Relaxed structures from a DFT study of Si at the Σ11 (332)[1-10] symmetric tilt grain boundary in bcc W

They can include metastable forms and reference structures, such as a clean host or a free molecule. Learned potentials proposed many of the starting structures, and made any amorphous part.

A periodic cell (W152), relaxed in r2SCAN with the first 24 atoms held:
152
Lattice="8.9633 5.2552 0 -8.9633 5.2552 0 0 0 26.1958" pbc="T T T"
W 0.105 1.086 0.638
W -4.376 6.341 0.638
W 0.105 6.341 0.638
W 4.587 6.341 0.638
W -6.621 4.921 0.999
W -2.139 4.921 0.999
W 2.342 4.921 0.999
W 6.824 4.921 0.999
W -4.327 3.473 1.905
W 0.154 3.473 1.905
W 4.636 3.473 1.905
W 0.154 8.728 1.905
W -0.154 0.846 24.291
W -4.636 6.1 24.291
W -0.154 6.101 24.291
W 4.327 6.101 24.291
W -2.342 2.294 25.197
W 2.139 2.294 25.197
W -2.342 7.549 25.197
W 2.139 7.549 25.197
W -4.587 3.714 25.558
W -0.105 3.714 25.558
W 4.376 3.714 25.558
W -0.105 8.969 25.558
W -2.101 2.002 2.463
W 2.38 2.001 2.465
W -2.101 7.257 2.464
W 2.381 7.257 2.465
W 0.13 0.561 3.196
W -4.355 5.816 3.195
W 0.13 5.817 3.196
W 4.609 5.817 3.196
W -6.583 4.369 3.831
W -2.101 4.368 3.828
W 2.38 4.367 3.825
W 6.863 4.368 3.827
W -4.35 2.929 4.535
W 0.132 2.928 4.536
W 4.614 2.929 4.536
W 0.132 8.185 4.535
W -2.113 1.48 5.192
W 2.37 1.48 5.197
W -2.112 6.734 5.19
W 2.37 6.74 5.197
W -8.831 5.293 5.875
W -4.351 5.292 5.872
W 0.134 5.29 5.87
W 4.611 5.29 5.87
W -2.118 3.846 6.551
W 2.365 3.847 6.555
W -2.115 9.102 6.554
W 2.364 9.102 6.555
W 0.122 2.396 7.213
W -4.36 7.653 7.209
W 0.123 7.654 7.21
W 4.604 7.653 7.211
W -6.595 6.22 7.944
W -2.118 6.209 7.913
W 2.365 6.214 7.921
W 6.841 6.212 7.914
W -4.377 4.768 8.54
W 0.117 4.759 8.544
W 4.587 4.767 8.55
W 0.127 10.025 8.55
W -2.124 3.328 9.28
W 2.355 3.311 9.29
W -2.142 8.58 9.272
W 2.349 8.585 9.318
W 0.116 1.858 9.841
W -4.366 7.117 9.84
W 0.116 7.08 9.829
W 4.599 7.11 9.838
W -2.179 5.663 10.72
W 2.313 5.656 10.746
W 6.789 5.676 10.727
W -4.409 4.197 11.078
W 0.082 4.202 11.11
W 4.556 4.216 11.111
W -0.003 9.4 11.059
W -6.75 5.5 11.383
W -0.067 1.537 12.379
W -4.594 6.786 12.38
W -0.093 6.771 12.381
W 4.398 6.778 12.383
W -2.332 2.927 12.756
W 2.147 3.012 12.785
W -2.341 8.175 12.755
W 2.158 8.188 12.771
W -4.609 4.365 13.645
W -0.101 9.63 13.622
W -0.136 4.366 13.664
W 4.357 4.363 13.667
W -2.374 5.794 14.216
W 2.117 5.796 14.228
W 6.614 5.791 14.206
W -6.833 5.795 14.259
W -0.118 1.967 14.946
W -0.114 7.223 14.937
W 4.365 7.217 14.942
W -4.599 7.222 14.95
W -2.369 3.382 15.578
W 2.114 3.385 15.593
W -2.358 8.642 15.57
W 2.119 8.636 15.582
W -4.608 4.8 16.293
W -0.13 4.803 16.291
W 4.359 4.803 16.292
W -0.124 10.056 16.285
W -6.85 6.226 16.946
W -2.368 6.229 16.936
W 2.115 6.227 16.942
W 6.599 6.227 16.935
W -0.133 2.392 17.63
W -4.61 7.648 17.629
W -0.13 7.649 17.622
W 4.35 7.647 17.626
W -2.373 3.812 18.298
W 2.109 3.814 18.299
W -2.372 9.068 18.296
W 2.109 9.067 18.3
W -4.612 5.237 18.972
W -0.133 5.238 18.975
W 4.351 5.237 18.975
W 8.831 5.236 18.97
W -2.377 1.405 19.651
W 2.105 1.405 19.654
W -2.376 6.661 19.65
W 2.104 6.661 19.652
W -4.62 2.825 20.324
W -0.139 2.824 20.324
W 4.343 2.825 20.324
W -0.139 8.08 20.323
W -6.858 4.248 21.01
W -2.377 4.247 21.01
W 2.105 4.248 21.012
W 6.587 4.247 21.009
W -0.14 0.418 21.658
W -4.62 5.673 21.658
W -0.14 5.673 21.656
W 4.343 5.674 21.656
W -2.383 1.836 22.373
W 2.099 1.835 22.373
W -2.383 7.091 22.373
W 2.098 7.091 22.373
W -4.615 3.253 23.007
W -0.134 3.254 23.008
W 4.349 3.253 23.008
W -0.134 8.508 23.007
W -6.867 4.684 23.724
W -2.386 4.685 23.724
W 2.096 4.684 23.721
W 6.578 4.685 23.723

A periodic cell (SiW151), relaxed in r2SCAN with the first 24 atoms held:
152
Lattice="8.9633 5.2552 0 -8.9633 5.2552 0 0 0 26.1958" pbc="T T T"
W 0.105 1.086 0.638
W -4.376 6.341 0.638
W 0.105 6.341 0.638
W 4.587 6.341 0.638
W -6.621 4.921 0.999
W -2.139 4.921 0.999
W 2.342 4.921 0.999
W 6.824 4.921 0.999
W -4.327 3.473 1.905
W 0.154 3.473 1.905
W 4.636 3.473 1.905
W 0.154 8.728 1.905
W -0.154 0.846 24.291
W -4.636 6.1 24.291
W -0.154 6.101 24.291
W 4.327 6.101 24.291
W -2.342 2.294 25.197
W 2.139 2.294 25.197
W -2.342 7.549 25.197
W 2.139 7.549 25.197
W -4.587 3.714 25.558
W -0.105 3.714 25.558
W 4.376 3.714 25.558
W -0.105 8.969 25.558
W -2.101 2.016 2.47
W 2.382 2.018 2.477
W -2.101 7.273 2.476
W 2.382 7.272 2.472
W 0.126 0.578 3.2
W -4.354 5.833 3.198
W 0.128 5.832 3.2
W 4.608 5.83 3.199
W -6.586 4.389 3.829
W -2.103 4.39 3.829
W 2.375 4.39 3.832
W 6.863 4.391 3.832
W -4.35 2.956 4.547
W 0.13 2.956 4.547
W 4.612 2.957 4.538
W 0.13 8.212 4.545
W -2.113 1.517 5.198
W 2.365 1.515 5.197
W -2.112 6.77 5.194
W 2.367 6.77 5.2
W -8.826 5.332 5.89
W -4.354 5.325 5.871
W 0.12 5.33 5.889
W 4.61 5.329 5.872
W -6.604 3.89 6.556
W -2.112 3.893 6.556
W 2.358 3.89 6.557
W -2.114 9.148 6.553
W 0.12 2.443 7.235
W -4.362 7.711 7.192
W 0.121 7.699 7.229
W 4.602 7.69 7.228
W -2.151 6.279 7.947
W 2.356 6.266 7.923
W 6.84 6.271 7.923
W -6.58 6.277 7.961
W -4.369 4.794 8.534
W 0.12 4.818 8.565
W 4.592 4.815 8.553
W 0.108 10.076 8.562
W -2.134 3.384 9.271
W 2.347 3.395 9.309
W 2.354 8.625 9.273
W -2.115 8.667 9.297
Si -4.358 7.154 9.686
W 0.1 1.948 9.908
W 0.11 7.194 9.888
W 4.582 7.181 9.904
W 2.347 5.717 10.695
W 6.801 5.721 10.675
W -6.639 5.764 10.697
W -2.164 5.8 10.678
W 4.586 4.202 11.076
W -4.376 4.307 11.124
W 0.079 4.307 11.158
W 0.108 9.54 11.155
W -2.2 2.93 12.126
W -4.534 6.819 12.192
W 2.284 8.154 12.152
W -0.023 1.456 12.43
W -0.002 6.725 12.427
W 4.525 6.763 12.457
W 2.152 2.909 12.742
W -2.261 8.144 12.772
W 4.38 4.288 13.63
W -4.596 4.304 13.666
W -0.096 4.259 13.71
W -0.115 9.496 13.714
W -2.357 5.684 14.146
W -6.816 5.683 14.163
W 2.139 5.74 14.177
W 6.627 5.738 14.181
W -4.589 7.144 14.879
W -0.107 1.883 14.961
W -0.118 7.127 14.978
W 4.352 7.151 14.969
W -2.364 3.313 15.552
W 2.146 3.303 15.572
W -2.375 8.555 15.572
W 2.111 8.568 15.564
W -4.599 4.742 16.266
W -0.121 4.731 16.29
W 4.362 4.735 16.27
W -0.12 9.989 16.293
W -6.836 6.166 16.912
W -2.372 6.163 16.911
W 2.12 6.162 16.932
W 6.597 6.165 16.924
W -0.122 2.332 17.624
W -4.606 7.585 17.609
W -0.133 7.587 17.628
W 4.353 7.591 17.621
W -2.37 3.761 18.285
W 2.117 3.762 18.285
W -2.373 9.017 18.285
W 2.114 9.016 18.287
W -4.611 5.191 18.955
W -0.133 5.189 18.966
W 4.353 5.189 18.965
W 8.837 5.191 18.966
W 2.109 1.362 19.641
W -2.375 6.617 19.642
W 2.107 6.618 19.642
W 6.588 6.62 19.64
W -4.618 2.789 20.32
W -0.137 2.788 20.319
W 4.345 2.788 20.312
W -0.136 8.044 20.32
W -6.856 4.216 21.001
W -2.376 4.216 21
W 2.107 4.215 21.001
W 6.588 4.215 21.002
W -4.619 5.648 21.65
W 4.343 5.647 21.65
W -0.139 0.393 21.652
W -0.138 5.647 21.652
W -2.382 1.814 22.37
W 2.1 1.814 22.367
W -2.383 7.069 22.367
W 2.1 7.069 22.37
W -4.615 3.24 23.001
W -0.133 3.239 23.003
W 4.349 3.239 23.003
W -0.133 8.494 23.003
W -6.866 4.675 23.721
W -2.385 4.674 23.721
W 2.096 4.673 23.721
W 6.578 4.673 23.721

A slab (SiW151), relaxed in r2SCAN with the first 24 atoms held:
152
Lattice="8.9633 5.2552 0 -8.9633 5.2552 0 0 0 37.74" pbc="T T F"
W -0.148 0.845 16.971
W -4.629 6.1 16.971
W -0.148 6.1 16.971
W 4.334 6.1 16.971
W -2.339 2.294 17.895
W 2.142 2.294 17.895
W -2.339 7.549 17.895
W 2.142 7.549 17.895
W -4.578 3.723 18.23
W -0.096 3.723 18.23
W 4.385 3.723 18.23
W -0.096 8.978 18.23
W 0.093 1.095 19.511
W 4.575 6.35 19.511
W -4.389 6.35 19.511
W 0.093 6.35 19.511
W -6.627 4.922 19.846
W -2.145 4.922 19.846
W 2.336 4.922 19.846
W 6.817 4.922 19.846
W -4.337 3.473 20.771
W 0.145 3.473 20.771
W 4.626 3.473 20.771
W 0.145 8.728 20.771
W -4.632 4.258 6.495
W -0.151 4.258 6.495
W 4.331 4.258 6.495
W -0.151 9.513 6.495
W -6.87 5.618 7.044
W -2.388 5.618 7.044
W 2.093 5.618 7.044
W 6.575 5.618 7.044
W -0.149 1.815 7.635
W -4.631 7.07 7.635
W -0.149 7.07 7.635
W 4.333 7.07 7.635
W -2.389 3.197 8.193
W 2.093 3.197 8.193
W -2.389 8.452 8.193
W 2.093 8.452 8.193
W -4.63 4.665 8.959
W -0.149 4.665 8.959
W 4.333 4.665 8.959
W -0.149 9.92 8.959
W -6.87 6.077 9.61
W -2.388 6.077 9.61
W 2.094 6.077 9.61
W 6.575 6.077 9.61
W -0.146 2.271 10.289
W -4.627 7.526 10.289
W -0.146 7.526 10.289
W 4.336 7.526 10.289
W -2.388 3.698 10.97
W 2.094 3.698 10.97
W -2.388 8.953 10.97
W 2.094 8.953 10.97
W -4.626 5.136 11.668
W -0.144 5.136 11.668
W 4.338 5.136 11.668
W -0.144 10.391 11.668
W 2.095 1.314 12.335
W -2.387 6.569 12.335
W 2.095 6.569 12.335
W 6.576 6.569 12.335
W -4.629 2.752 13.006
W -0.147 2.752 13.006
W 4.334 2.752 13.006
W -0.147 8.007 13.006
W -6.864 4.177 13.691
W -2.382 4.177 13.691
W 2.099 4.177 13.691
W 6.581 4.177 13.691
W -0.144 0.36 14.333
W -4.625 5.615 14.333
W -0.144 5.615 14.333
W 4.338 5.615 14.333
W -2.384 1.785 15.047
W 2.097 1.785 15.047
W -2.384 7.04 15.047
W 2.098 7.04 15.047
W -4.616 3.218 15.68
W -0.135 3.218 15.681
W 4.347 3.218 15.681
W -0.134 8.473 15.681
W -6.863 4.659 16.397
W -2.381 4.659 16.397
W 2.1 4.659 16.397
W 6.582 4.659 16.397
W -2.105 2.032 21.344
W 2.376 2.031 21.343
W -2.105 7.286 21.342
W 2.376 7.287 21.345
W 0.127 0.591 22.062
W -4.355 5.845 22.059
W 0.126 5.846 22.062
W 4.608 5.847 22.06
W -6.586 4.413 22.696
W -2.104 4.414 22.697
W 2.377 4.413 22.693
W 6.861 4.413 22.694
W -4.348 2.985 23.409
W 0.134 2.987 23.408
W 4.615 2.988 23.401
W 0.132 8.242 23.409
W -2.111 1.55 24.052
W 2.374 1.55 24.053
W -2.112 6.805 24.054
W 2.373 6.804 24.052
W 0.136 0.125 24.736
W -4.347 5.378 24.737
W 0.134 5.38 24.738
W 4.616 5.375 24.737
W -6.592 3.939 25.406
W -2.109 3.94 25.406
W 2.37 3.943 25.407
W -2.108 9.198 25.41
W 0.129 2.508 26.075
W -4.35 7.763 26.073
W 0.132 7.763 26.075
W 4.613 7.763 26.079
W -6.594 6.32 26.776
W -2.107 6.321 26.776
W 2.374 6.323 26.776
W 6.855 6.324 26.776
W -4.352 4.886 27.445
W 0.124 4.9 27.463
W 4.612 4.891 27.462
W 0.135 10.154 27.463
W -2.113 3.451 28.135
W 2.357 3.451 28.128
W -2.096 8.707 28.129
W 2.372 8.704 28.136
W -4.351 7.294 28.681
W 0.125 2.035 28.784
W 0.134 7.289 28.784
W 4.612 7.274 28.787
W 2.369 5.827 29.556
W 6.852 5.827 29.554
W -6.549 5.854 29.567
W -2.159 5.854 29.57
W -4.354 4.44 30.116
W 4.611 4.395 30.11
W 0.125 4.457 30.108
W 0.133 9.712 30.107
W -2.109 3.001 30.693
W 2.327 2.989 30.684
W -2.072 8.245 30.685
W 2.365 8.256 30.694
W 0.107 1.642 31.248
Si -4.352 6.927 31.18
W 0.142 6.897 31.248
W 4.606 6.886 31.237

A slab (SiW152), relaxed in r2SCAN with the first 24 atoms held:
153
Lattice="8.9633 5.2552 0 -8.9633 5.2552 0 0 0 37.74" pbc="T T F"
W -0.148 0.845 16.971
W -4.629 6.1 16.971
W -0.148 6.1 16.971
W 4.334 6.1 16.971
W -2.339 2.294 17.895
W 2.142 2.294 17.895
W -2.339 7.549 17.895
W 2.142 7.549 17.895
W -4.578 3.723 18.23
W -0.096 3.723 18.23
W 4.385 3.723 18.23
W -0.096 8.978 18.23
W 0.093 1.095 19.511
W 4.575 6.35 19.511
W -4.389 6.35 19.511
W 0.093 6.35 19.511
W -6.627 4.922 19.846
W -2.145 4.922 19.846
W 2.336 4.922 19.846
W 6.817 4.922 19.846
W -4.337 3.473 20.771
W 0.145 3.473 20.771
W 4.626 3.473 20.771
W 0.145 8.728 20.771
W -4.632 4.259 6.495
W -0.15 4.259 6.495
W 4.331 4.259 6.495
W -0.15 9.514 6.495
W -6.87 5.619 7.044
W -2.388 5.619 7.044
W 2.093 5.619 7.044
W 6.575 5.619 7.044
W -0.149 1.815 7.635
W -4.63 7.07 7.635
W -0.149 7.07 7.635
W 4.333 7.07 7.635
W -2.389 3.198 8.193
W 2.093 3.198 8.193
W -2.389 8.453 8.193
W 2.093 8.453 8.193
W -4.63 4.665 8.959
W -0.149 4.665 8.959
W 4.333 4.665 8.959
W -0.149 9.92 8.959
W -6.869 6.077 9.61
W -2.388 6.077 9.61
W 2.094 6.077 9.61
W 6.575 6.077 9.61
W -0.146 2.272 10.289
W -4.627 7.527 10.289
W -0.146 7.527 10.289
W 4.336 7.527 10.289
W -2.388 3.698 10.97
W 2.094 3.698 10.97
W -2.388 8.953 10.97
W 2.094 8.953 10.97
W -4.625 5.136 11.668
W -0.144 5.136 11.668
W 4.338 5.136 11.668
W -0.144 10.391 11.668
W 2.095 1.315 12.335
W -2.387 6.57 12.335
W 2.095 6.57 12.335
W 6.576 6.57 12.335
W -4.629 2.752 13.006
W -0.147 2.752 13.006
W 4.335 2.752 13.006
W -0.147 8.008 13.006
W -6.864 4.177 13.691
W -2.382 4.177 13.691
W 2.099 4.177 13.691
W 6.581 4.177 13.691
W -0.143 0.36 14.333
W -4.625 5.615 14.333
W -0.144 5.615 14.333
W 4.338 5.615 14.333
W -2.384 1.786 15.047
W 2.098 1.785 15.047
W -2.384 7.041 15.047
W 2.098 7.041 15.047
W -4.616 3.218 15.681
W -0.134 3.218 15.681
W 4.347 3.218 15.681
W -0.134 8.473 15.681
W -6.863 4.659 16.397
W -2.381 4.659 16.397
W 2.1 4.659 16.397
W 6.582 4.659 16.397
W -2.106 2.032 21.345
W 2.376 2.032 21.343
W -2.105 7.287 21.345
W 2.376 7.288 21.343
W 0.125 0.59 22.059
W -4.353 5.845 22.059
W 0.127 5.846 22.062
W 4.609 5.846 22.062
W -6.586 4.412 22.693
W -2.104 4.413 22.697
W 2.378 4.416 22.692
W 6.859 4.413 22.696
W -4.349 2.986 23.411
W 0.133 2.989 23.409
W 4.616 2.989 23.409
W 0.134 8.242 23.41
W 2.372 1.552 24.042
W -2.111 1.55 24.053
W -2.109 6.806 24.054
W 2.371 6.803 24.052
W 0.131 0.123 24.734
W -4.344 5.379 24.735
W 0.134 5.379 24.738
W 4.616 5.379 24.739
W -6.591 3.938 25.404
W -2.112 3.943 25.409
W 2.373 3.945 25.411
W -2.108 9.198 25.409
W 0.123 2.509 26.076
W -4.345 7.764 26.076
W 0.132 7.761 26.082
W 4.611 7.762 26.082
W -6.591 6.326 26.733
W -2.107 6.323 26.777
W 2.372 6.324 26.779
W 6.852 6.323 26.776
W -4.347 4.893 27.447
W 0.123 10.148 27.446
W 0.124 4.895 27.463
W 4.617 4.896 27.463
W 2.37 3.459 28.12
W 2.37 8.696 28.131
W -2.132 3.449 28.15
W -2.092 8.704 28.151
W 0.117 2.036 28.775
W -4.342 7.291 28.776
W 0.14 7.281 28.796
W 4.599 7.281 28.797
W -6.596 5.873 29.347
W -2.128 5.82 29.566
W 2.368 5.783 29.571
W 6.865 5.821 29.568
W 0.122 4.429 30.118
W 4.614 4.43 30.117
W -4.389 4.452 30.174
W 0.161 9.707 30.174
W 2.368 2.947 30.709
W -2.136 2.99 30.704
W -2.092 8.244 30.705
W 2.369 8.242 30.742
W 0.136 1.613 31.271
W -4.366 6.868 31.272
W 0.127 6.865 31.256
W 4.606 6.864 31.256
Si -6.595 5.405 31.825

A slab (SiW151), relaxed in r2SCAN with the first 24 atoms held:
152
Lattice="8.9633 5.2552 0 -8.9633 5.2552 0 0 0 37.74" pbc="T T F"
W -0.148 0.845 16.971
W -4.629 6.1 16.971
W -0.148 6.1 16.971
W 4.334 6.1 16.971
W -2.339 2.294 17.895
W 2.142 2.294 17.895
W -2.339 7.549 17.895
W 2.142 7.549 17.895
W -4.578 3.723 18.23
W -0.096 3.723 18.23
W 4.385 3.723 18.23
W -0.096 8.978 18.23
W 0.093 1.095 19.511
W 4.575 6.35 19.511
W -4.389 6.35 19.511
W 0.093 6.35 19.511
W -6.627 4.922 19.846
W -2.145 4.922 19.846
W 2.336 4.922 19.846
W 6.817 4.922 19.846
W -4.337 3.473 20.771
W 0.145 3.473 20.771
W 4.626 3.473 20.771
W 0.145 8.728 20.771
W -4.632 4.258 6.495
W -0.151 4.258 6.495
W 4.331 4.258 6.495
W -0.15 9.514 6.495
W -6.87 5.618 7.044
W -2.388 5.618 7.044
W 2.093 5.618 7.044
W 6.575 5.618 7.044
W -0.149 1.815 7.635
W -4.63 7.07 7.635
W -0.149 7.07 7.635
W 4.333 7.07 7.635
W -2.389 3.198 8.193
W 2.093 3.198 8.193
W -2.389 8.453 8.193
W 2.093 8.453 8.193
W -4.63 4.665 8.959
W -0.149 4.665 8.959
W 4.333 4.665 8.959
W -0.149 9.92 8.959
W -6.869 6.077 9.61
W -2.388 6.077 9.61
W 2.094 6.077 9.61
W 6.576 6.077 9.61
W -0.146 2.271 10.289
W -4.627 7.527 10.289
W -0.146 7.527 10.289
W 4.336 7.526 10.289
W -2.388 3.698 10.97
W 2.094 3.698 10.97
W -2.388 8.953 10.97
W 2.094 8.953 10.97
W -4.625 5.136 11.668
W -0.144 5.136 11.668
W 4.338 5.136 11.668
W -0.144 10.391 11.668
W 2.095 1.314 12.335
W -2.387 6.57 12.335
W 2.095 6.57 12.335
W 6.576 6.57 12.335
W -4.629 2.752 13.006
W -0.147 2.752 13.006
W 4.335 2.752 13.006
W -0.147 8.008 13.006
W -6.864 4.177 13.691
W -2.382 4.177 13.691
W 2.099 4.177 13.691
W 6.581 4.177 13.691
W -0.144 0.36 14.333
W -4.625 5.615 14.333
W -0.144 5.615 14.333
W 4.338 5.615 14.333
W -2.384 1.785 15.047
W 2.098 1.785 15.047
W -2.384 7.041 15.047
W 2.098 7.04 15.047
W -4.616 3.218 15.681
W -0.134 3.218 15.681
W 4.347 3.218 15.68
W -0.134 8.473 15.681
W -6.863 4.659 16.397
W -2.381 4.659 16.397
W 2.1 4.659 16.397
W 6.582 4.659 16.398
W -2.106 2.033 21.34
W 2.376 2.032 21.346
W -2.106 7.284 21.342
W 2.376 7.287 21.347
W 0.128 0.59 22.061
W -4.357 5.846 22.062
W 0.127 5.846 22.062
W 4.607 5.846 22.061
W -6.586 4.413 22.696
W -2.104 4.411 22.697
W 2.378 4.412 22.696
W 6.859 4.416 22.687
W -4.347 2.987 23.41
W 0.132 2.987 23.41
W 4.619 2.989 23.411
W 0.129 8.244 23.411
W -2.111 6.806 24.049
W -2.109 1.547 24.055
W 2.369 1.55 24.053
W 2.374 6.806 24.054
W 0.136 0.125 24.739
W -4.35 5.377 24.736
W 0.136 5.377 24.737
W 4.615 5.38 24.739
W -6.588 3.942 25.408
W -2.11 3.944 25.412
W 2.369 3.942 25.408
W -2.109 9.2 25.411
W 0.128 2.506 26.082
W -4.359 7.759 26.061
W 0.137 7.76 26.059
W 4.616 7.762 26.082
W -6.591 6.323 26.781
W -2.11 6.321 26.76
W 2.372 6.323 26.78
W 6.854 6.328 26.778
W -4.354 4.892 27.462
W 0.129 4.892 27.46
W 4.604 4.896 27.456
W 0.137 10.152 27.457
W -2.112 3.445 28.14
W 2.366 3.452 28.141
W -2.111 8.71 28.065
W 2.373 8.706 28.141
W 0.105 7.296 28.749
W 0.121 2.025 28.791
W -4.329 7.297 28.753
W 4.617 7.28 28.791
W -6.567 5.843 29.57
W -2.115 5.827 29.563
W 2.338 5.844 29.569
W 6.849 5.764 29.55
W 4.607 4.411 30.111
W -4.349 4.45 30.13
W 0.123 4.451 30.128
W 0.127 9.665 30.111
W -2.115 2.999 30.703
W 2.378 2.983 30.702
W 2.353 8.236 30.7
Si -2.12 8.361 30.727
W 0.112 1.633 31.244
W -4.297 6.948 31.201
W 4.616 6.887 31.245
W 0.052 6.95 31.197
